Relaxed structures from a DFT study of interstitial H near the interface of SiO2 on the polar faces of 4H-SiC (model 3)

They can include metastable forms and reference structures, such as a clean host or a free molecule. Learned potentials proposed many of the starting structures, and made any amorphous part.

A periodic cell (C182H17O124Si238, charge +1), relaxed in HSE06:
561
Lattice="10.6704 11.089 0 -11.524 11.089 0 -0.2774 0.1456 26.3739" pbc="T T T"
C 4.113 4.495 0.61
C 3.27 7.485 0.594
C 3.688 15.584 0.614
C 2.843 18.575 0.596
C -0.972 3.014 0.742
C -5.594 9.646 0.69
C 5.504 9.647 0.69
C -3.495 11.878 0.681
C 7.602 11.879 0.684
C -6.5 12.615 0.711
C 4.598 12.616 0.712
C -1.399 14.103 0.74
C -4.395 14.854 0.685
C 6.703 14.856 0.685
C 0.034 0.055 0.76
C 1.952 2.183 0.759
C 1.148 5.221 0.756
C -1.807 5.969 0.802
C -4.791 6.711 0.773
C 6.306 6.711 0.771
C 0.329 8.173 0.801
C -2.59 8.98 0.824
C 8.508 8.98 0.824
C -8.69 10.413 0.843
C 2.408 10.413 0.842
C -0.393 11.143 0.758
C 1.525 13.272 0.758
C 0.722 16.311 0.756
C -2.233 17.059 0.801
C -0.097 19.263 0.802
Si -7.816 13.841 1.244
Si 3.282 13.841 1.245
Si 0.722 3.498 1.348
Si -2.254 4.244 1.329
Si 2.86 5.741 1.27
Si -6.092 7.942 1.309
Si 5.006 7.942 1.308
Si -6.915 10.885 1.291
Si 4.183 10.886 1.29
Si -1.757 12.354 1.283
Si 9.341 12.354 1.285
Si -4.792 13.117 1.315
Si 6.306 13.118 1.316
Si 0.295 14.587 1.346
Si -2.682 15.333 1.327
Si -5.683 16.071 1.308
Si 5.415 16.071 1.31
Si 2.433 16.83 1.272
Si -0.11 6.457 1.376
Si -3.074 7.206 1.356
Si 2.025 8.66 1.378
Si -0.873 9.446 1.414
Si -3.926 10.183 1.374
Si 7.171 10.184 1.375
Si -0.537 17.547 1.375
Si -3.501 18.295 1.356
Si 1.598 19.749 1.381
Si -1.299 20.536 1.415
Si -9.903 11.634 1.631
Si 1.194 11.634 1.629
C 0.742 3.498 3.239
C -2.248 4.237 3.224
C 2.88 5.731 3.182
C -3.087 7.216 3.24
C -6.094 7.941 3.206
C 5.004 7.942 3.205
C -3.936 10.162 3.246
C 7.162 10.163 3.248
C -6.934 10.887 3.206
C 4.164 10.888 3.205
C -1.799 12.364 3.206
C 9.298 12.365 3.209
C -4.802 13.11 3.204
C 6.296 13.111 3.207
C -7.807 13.85 3.171
C 3.291 13.85 3.173
C 0.315 14.588 3.238
C -2.675 15.326 3.221
C -5.671 16.069 3.198
C 5.427 16.069 3.201
C 2.453 16.82 3.185
C -3.513 18.306 3.239
C -0.102 6.459 3.259
C 2.036 8.666 3.265
C -0.925 9.425 3.29
C -0.529 17.549 3.258
C 1.609 19.755 3.268
C -1.351 20.515 3.292
C -9.914 11.632 3.422
C 1.183 11.632 3.42
Si 2.455 4.002 3.829
Si -3.527 5.475 3.84
Si 4.579 6.216 3.832
Si -5.228 11.387 3.849
Si 5.87 11.387 3.85
Si -3.09 13.598 3.837
Si 8.008 13.598 3.84
Si -6.092 14.345 3.82
Si 5.005 14.345 3.822
Si 2.027 15.091 3.83
Si -3.954 16.564 3.838
Si 4.152 17.304 3.834
Si 0.306 1.793 3.911
Si -0.537 4.736 3.863
Si 1.607 6.944 3.871
Si -1.377 7.696 3.882
Si -4.38 8.432 3.851
Si 6.718 8.433 3.851
Si -7.359 9.168 3.865
Si 3.738 9.169 3.862
Si 0.763 9.884 3.945
Si -2.223 10.652 3.874
Si 8.875 10.653 3.877
Si -8.183 12.137 3.889
Si 2.914 12.137 3.888
Si -0.122 12.882 3.907
Si -0.965 15.826 3.86
Si 1.179 18.033 3.873
Si -1.803 18.786 3.882
Si 0.337 20.974 3.949
C 2.46 4.001 5.733
C -3.524 5.474 5.738
C 4.583 6.217 5.729
C -4.381 8.426 5.745
C 6.717 8.43 5.747
C -5.227 11.382 5.742
C 5.871 11.384 5.746
C -3.092 13.601 5.735
C 8.007 13.601 5.74
C -6.085 14.345 5.719
C 5.012 14.344 5.725
C 2.031 15.089 5.735
C -3.952 16.565 5.734
C 4.157 17.304 5.734
C 0.316 1.787 5.792
C -0.529 4.739 5.758
C 1.609 6.951 5.764
C -1.383 7.693 5.773
C -7.361 9.171 5.762
C 3.736 9.174 5.758
C 0.756 9.898 5.818
C -2.233 10.646 5.766
C 8.865 10.647 5.769
C -8.198 12.133 5.775
C 2.899 12.134 5.775
C -0.112 12.876 5.786
C -0.958 15.83 5.753
C 1.181 18.039 5.766
C -1.808 18.785 5.773
C 0.331 20.989 5.823
Si -4.805 13.11 6.345
Si 6.295 13.111 6.348
Si -5.662 16.072 6.345
Si 5.437 16.072 6.347
Si 0.757 3.514 6.382
Si -2.236 4.243 6.355
Si 2.886 5.721 6.371
Si -0.097 6.465 6.384
Si -3.095 7.199 6.366
Si -6.086 7.934 6.372
Si 5.011 7.936 6.369
Si 2.039 8.668 6.406
Si -0.959 9.413 6.408
Si -3.945 10.147 6.368
Si 7.154 10.149 6.371
Si -6.928 10.892 6.382
Si 4.169 10.893 6.38
Si -9.916 11.641 6.403
Si 1.178 11.638 6.395
Si -1.817 12.372 6.378
Si 9.283 12.372 6.384
Si -7.785 13.862 6.366
Si 3.311 13.862 6.366
Si 0.323 14.604 6.376
Si -2.666 15.332 6.351
Si 2.457 16.809 6.372
Si -0.526 17.553 6.385
Si -3.52 18.289 6.365
Si 1.611 19.757 6.409
Si -1.384 20.503 6.412
C -2.226 4.247 8.241
C -4.807 13.105 8.229
C 6.294 13.109 8.237
C -7.791 13.86 8.247
C -2.658 15.337 8.233
C -5.665 16.074 8.232
C 5.436 16.071 8.24
C -3.513 18.293 8.25
C 0.763 3.513 8.271
C 2.883 5.724 8.262
C -0.089 6.476 8.275
C -3.089 7.2 8.254
C -6.089 7.927 8.266
C 5.008 7.933 8.259
C 2.035 8.674 8.296
C -0.957 9.416 8.299
C -3.944 10.136 8.257
C 7.155 10.143 8.264
C -6.937 10.888 8.265
C 4.161 10.891 8.266
C -9.921 11.641 8.298
C 1.172 11.636 8.289
C -1.814 12.366 8.253
C 9.285 12.367 8.263
C 3.303 13.859 8.256
C 0.326 14.603 8.265
C 2.453 16.811 8.267
C -0.52 17.564 8.277
C 1.606 19.761 8.3
C -1.381 20.508 8.305
Si -3.939 3.753 8.832
Si -4.373 14.84 8.826
Si 2.042 2.281 8.912
Si -0.945 3.001 8.866
Si 4.151 4.487 8.882
Si 1.183 5.239 8.905
Si -1.795 5.982 8.871
Si -4.792 6.706 8.87
Si 6.306 6.71 8.862
Si 3.306 7.437 8.918
Si 0.329 8.197 8.938
Si -2.658 8.913 8.916
Si -5.655 9.654 8.882
Si 5.444 9.654 8.881
Si -8.641 10.4 8.914
Si 2.455 10.399 8.909
Si -0.544 11.143 8.919
Si 10.562 11.145 8.928
Si -3.521 11.867 8.855
Si 7.579 11.873 8.864
Si -6.523 12.623 8.866
Si 4.58 12.621 8.861
Si 1.595 13.366 8.889
Si -1.388 14.09 8.863
Si 3.726 15.581 8.878
Si 0.748 16.327 8.904
Si -2.228 17.068 8.874
Si 2.876 18.526 8.92
Si -0.1 19.284 8.943
Si -3.082 20.003 8.919
C -0.939 2.991 10.742
C -3.926 3.756 10.709
C -3.528 11.851 10.726
C -6.533 12.619 10.748
C -1.39 14.078 10.741
C -4.369 14.841 10.688
C -5.208 17.804 10.739
C -0.118 0.067 10.84
C 4.142 4.488 10.775
C 1.18 5.244 10.804
C -1.773 5.99 10.752
C -4.783 6.704 10.764
C 3.298 7.434 10.829
C -2.647 8.898 10.831
C -5.658 9.641 10.768
C 5.442 9.65 10.767
C -8.645 10.403 10.808
C 2.453 10.408 10.806
C -0.554 11.149 10.829
C 7.569 11.866 10.752
C 4.572 12.625 10.758
C -9.475 13.375 10.819
C 1.58 13.367 10.793
C 3.722 15.578 10.785
C 0.745 16.329 10.806
C -2.209 17.073 10.759
C 2.868 18.518 10.831
C -3.072 19.997 10.834
C 0.339 8.216 10.856
C -0.094 19.299 10.864
Si -2.19 4.255 11.287
Si -5.212 4.98 11.307
Si -4.807 13.107 11.27
Si 6.302 13.12 11.284
Si -2.655 15.336 11.295
Si -5.653 16.073 11.292
Si 0.75 3.517 11.397
Si -0.078 6.486 11.447
Si -3.068 7.156 11.432
Si -6.082 7.916 11.391
Si 5.023 7.916 11.383
Si -3.948 10.133 11.381
Si 7.15 10.137 11.386
Si -6.929 10.889 11.385
Si 4.17 10.884 11.383
Si -9.918 11.649 11.431
Si 1.16 11.636 11.419
Si -1.869 12.379 11.415
Si 9.246 12.389 11.423
Si 3.279 13.851 11.364
Si 0.287 14.607 11.391
Si -3.504 18.247 11.428
Si 2.874 5.702 11.471
Si -9.053 8.698 11.488
Si 2.05 8.696 11.488
Si -0.953 9.434 11.506
Si -7.762 13.866 11.461
Si 2.435 16.795 11.467
Si -0.519 17.569 11.457
Si -1.378 20.529 11.512
C -2.142 4.274 13.098
C -4.812 13.084 13.078
C -2.628 15.348 13.115
C -5.671 16.078 13.105
C 6.282 13.135 13.163
C 5.448 16.037 13.195
C 0.729 3.524 13.274
C -6.071 7.868 13.264
C 5.032 7.887 13.256
C -3.962 10.102 13.255
C 7.137 10.126 13.26
C -6.907 10.88 13.268
C 4.191 10.89 13.27
C -9.919 11.684 13.313
C 1.154 11.671 13.301
C -1.926 12.39 13.34
C 9.177 12.41 13.349
C 0.251 14.612 13.27
C 2.87 5.682 13.435
C -0.047 6.508 13.357
C -3.071 7.095 13.36
C -9.017 8.726 13.422
C 2.086 8.73 13.428
C 3.257 13.844 13.355
C -7.722 13.871 13.439
C 2.434 16.764 13.428
C -0.492 17.583 13.378
C -3.498 18.2 13.352
C -0.949 9.46 13.467
Si 4.985 14.33 13.512
C -1.373 20.56 13.471
Si 0.247 1.808 13.829
Si -4.357 8.347 13.84
Si 6.743 8.357 13.832
Si -5.201 11.422 13.764
Si 5.891 11.417 13.794
Si -0.209 12.886 13.826
Si -3.251 13.748 13.842
Si -2.755 2.709 13.871
Si -0.53 4.785 13.869
Si -3.486 5.26 13.894
Si 4.64 6.142 13.854
Si -8.162 12.115 13.91
Si 2.892 12.079 13.886
Si -5.875 14.391 13.87
Si -1.034 15.859 13.877
Si -3.996 16.356 13.864
Si 4.19 17.235 13.886
Si 2.403 3.914 14.033
Si 1.657 7.003 14.035
Si -1.376 7.684 14.002
Si -7.242 9.163 13.959
Si 3.862 9.159 13.961
Si -2.327 10.661 13.988
Si 8.779 10.674 13.994
Si 1.905 15.022 14.009
Si 1.217 18.097 14.033
Si -1.814 18.781 14.006
Si -10.291 10.001 14.061
Si 0.797 9.99 14.06
C -4.366 14.821 15.083
C -3.461 3.869 15.294
O 0.085 1.883 15.437
O -5.067 11.648 15.376
O 6.037 11.668 15.397
O -0.344 12.965 15.436
O -0.75 4.899 15.506
O 4.886 5.95 15.46
H -1.393 7.65 15.483
O -4.391 8.235 15.462
O 6.727 8.271 15.454
O -8.102 11.929 15.53
O 2.978 11.962 15.508
O -1.332 15.926 15.506
O 4.428 17.015 15.482
H -1.831 18.751 15.487
O -6.86 9.139 15.585
O 4.25 9.15 15.588
O -2.639 10.674 15.619
O 8.465 10.693 15.625
O 1.621 14.72 15.634
O 2.062 3.626 15.66
O 1.75 7.191 15.675
O -10.083 10.249 15.703
O 1.019 10.261 15.699
H 6.233 14.672 15.71
O 1.364 18.295 15.664
H -2.83 4.044 16.156
H -4.365 14.813 16.168
Si -3.983 11.102 16.443
Si 1.018 2.649 16.505
Si -5.541 8.74 16.485
Si 5.575 8.75 16.483
Si 7.128 11.111 16.459
Si 0.578 13.748 16.498
Si -9.125 11.258 16.587
Si 1.97 11.277 16.581
Si -0.511 4.912 17.107
Si 4.755 6.052 17.058
Si -1.018 15.989 17.092
Si 4.28 17.134 17.081
Si 1.899 6.777 17.236
Si 1.439 17.859 17.224
O -4.79 9.945 17.26
O 6.316 9.957 17.27
O -9.826 12.535 17.318
O 1.276 12.556 17.314
O 0.006 3.43 17.493
O 3.222 5.91 17.473
O -5.885 7.53 17.498
O 5.263 7.533 17.492
O -3.605 12.281 17.455
O 7.499 12.298 17.462
O -0.419 14.538 17.489
O 0.157 16.98 17.466
O 2.745 16.964 17.484
O 0.675 5.846 17.575
O -8.375 10.538 17.806
O 2.733 10.565 17.797
O -5.985 15.944 17.777
O 5.082 15.937 17.782
O -1.721 5.532 17.992
O -2.193 16.595 18.028
O 1.853 7.887 18.407
O 1.406 18.945 18.415
Si -3.904 12.745 18.952
Si 7.196 12.762 18.96
O -4.464 14.258 18.993
O 6.634 14.274 18.996
Si -5.772 15.187 19.189
Si 5.322 15.194 19.199
Si -1.452 6.298 19.43
O -0.56 7.668 19.416
Si -8.505 10.542 19.422
Si 2.601 10.552 19.414
Si -1.891 17.374 19.449
O -0.998 18.743 19.426
O -7.033 14.265 19.61
O 4.067 14.272 19.631
Si 0.936 8.241 19.712
O -4.98 11.767 19.676
O 6.118 11.784 19.679
Si 0.498 19.316 19.721
O -9.926 9.836 19.831
O 1.179 9.851 19.824
O -2.51 12.671 19.77
O 8.589 12.687 19.778
O -7.254 9.628 19.914
O 3.852 9.636 19.903
O -2.912 6.715 19.96
O -8.447 12.041 20.049
O 2.656 12.047 20.048
O -3.338 17.798 20.001
O -5.084 5.236 20.313
O -5.512 16.309 20.316
O -0.697 5.197 20.359
O -1.111 16.278 20.365
O -5.209 7.881 20.505
O 5.879 7.869 20.506
Si -7.66 13.281 20.745
Si -4.3 6.573 20.764
Si 3.437 13.281 20.76
Si -4.74 17.649 20.778
Si -6.31 8.944 21.035
Si 4.79 8.947 21.029
O 1.382 7.644 21.159
O 0.951 18.723 21.167
Si -5.232 11.695 21.287
Si 5.868 11.699 21.29
Si -2.453 12.76 21.377
Si 8.645 12.773 21.386
O -5.503 10.168 21.742
O 5.605 10.168 21.732
O -6.484 12.639 21.654
O 4.612 12.634 21.666
O -8.575 14.162 21.735
O 2.514 14.153 21.749
O -1.647 3.178 21.811
Si -0.728 4.497 21.813
O -2.07 14.253 21.802
Si -1.158 15.576 21.818
O -7.271 8.141 22.042
O 3.822 8.159 22.041
O -1.399 11.723 22.009
O 9.699 11.735 22.015
O -3.909 12.332 21.965
O 7.188 12.339 21.97
O 2.812 5.72 22.09
O 2.38 16.799 22.096
O -3.948 6.39 22.335
Si 2.485 7.295 22.294
Si 2.058 18.375 22.299
O 0.719 4.157 22.409
O 0.284 15.241 22.429
O -4.404 17.469 22.353
Si 2.316 4.27 22.608
Si 1.882 15.352 22.621
O -1.441 5.534 22.803
O -1.888 16.611 22.796
O -2.335 9.623 23.281
O 8.761 9.63 23.281
Si -2.835 5.99 23.425
Si -3.274 17.077 23.428
Si -1.594 11.052 23.458
Si 9.504 11.058 23.461
O 2.035 7.606 23.856
O 1.607 18.692 23.86
O -11.223 11.041 24.131
O -0.126 11.041 24.129
O 2.711 4.196 24.193
O 2.282 15.282 24.205
O -2.434 7.267 24.309
O -2.857 18.359 24.298
Si -3.027 8.733 24.439
Si -3.452 19.823 24.437
O -3.355 4.917 24.486
O -4.633 8.629 24.544
O 6.466 8.628 24.544
O -2.504 11.905 24.473
O 8.595 11.911 24.477
O -3.784 16.011 24.501
O -6.255 15.203 24.626
O 4.843 15.206 24.627
O -7.126 9.106 24.701
O 3.973 9.106 24.701
O -5.145 11.108 24.688
O 5.956 11.107 24.688
O -4.373 13.522 24.678
O 6.72 13.521 24.68
O 4.079 6.4 24.773
O 3.652 17.489 24.776
Si 3.911 4.817 25.113
Si -7.922 7.729 25.058
Si 3.176 7.73 25.056
Si 3.485 15.907 25.117
Si -5.707 9.676 25.209
Si 5.392 9.675 25.209
Si -3.935 12.081 25.202
Si 7.163 12.082 25.205
Si -4.773 14.965 25.206
Si 6.326 14.967 25.203
Si -10.703 11.488 25.581
Si 0.395 11.487 25.579
O 1.362 1.969 25.734
O 0.936 13.057 25.733
O -2.543 9.409 25.815
O 8.556 9.409 25.815
O -9.356 10.556 25.811
O 1.742 10.556 25.809
H -1.215 3.182 26.019
H 0.815 5.358 26.032
H -6.771 12.742 25.987
H 4.328 12.744 25.988
H -1.641 14.271 26.017
H 0.391 16.448 26.032
H -2.055 6.134 26.087
H -5.049 6.858 26.052
H 6.049 6.859 26.051
H 0.05 8.329 26.079
H -2.481 17.224 26.086
H -0.376 19.421 26.08
